Simulation summary

Within LDA, As$_{2}$In$_{2}$K$_{2}$O (C2/m, no. 12) (remark: doubtful: it includes the strain energy of another functional's geometry) is found to have an E$_{form}$ of -0.8 eV atom⁻¹. Within PBEsol, AsScSe$_{3}$ (P2$_{1}$/m, no. 11) is found to have an E$_{form}$ of -0.9 eV atom⁻¹. AsGaHf (P4/nmm, no. 129) was studied in HSE06 (remark: doubtful: it includes the strain energy of another functional's geometry), where its E$_{form}$ equals -0.6 eV atom⁻¹. AlNi$_{2}$Pt (I$\bar{4}$m2, no. 119) was studied in HSE06, where its E$_{form}$ equals -0.7 eV atom⁻¹. InIrS (Pmn2$_{1}$, no. 31) was studied in AM05, where its E$_{form}$ equals -0.3 eV atom⁻¹. Within r²SCAN, Ti6CuRu2Zn3 (Cmmm) is found to have an E$_{form}$ of -0.4 eV atom⁻¹. HgP$_{2}$ (C2/m, no. 12) was studied in rev-vdW-DF2, where its E$_{form}$ equals 0.3 eV atom⁻¹. Within r²SCAN, ordered CuIn$_{0.5}$Al$_{0.5}$Se$_{2}$ (I$\bar{4}$, no. 82) is found to have an E$_{form}$ of -0.7 eV atom⁻¹.